Simulation summary

At the DFT (r2SCAN) level, Pd2AuSn (Fm-3m) shows a calculated band gap of 0.00 eV.
According to hybrid DFT (HSE06), trigonal CsMnInCl6 (P312) has a calculated band gap of 4.17 eV.
According to hybrid DFT (HSE06), triclinic C11H12Cl2 (P-1) has a calculated band gap of 6.01 eV.
At the DFT (r2SCAN) level, orthorhombic Sr2PbF6 (Immm) shows a calculated band gap of 5.43 eV.